DFT results

Experiment gives undoped S2Sn (2H, P-3m1) a band gap of 2.2 eV (indirect). When S-site As in berndtite (S2Sn) [P-3m1] (substitution level 1/18) is calculated with HSE06+D3(BJ), the calculated widest band gap in the vicinity of the Fermi level is 1.369 eV and the calculated HOMO-LUMO energy gap ΔEHL is 0.000 eV.